r²SCAN+rVV10 predicts that the (211) surface of Cu4ZrTe4 (P-43m) (remark: may be polar) has an E$_{surf}$ of 0.65 J m⁻².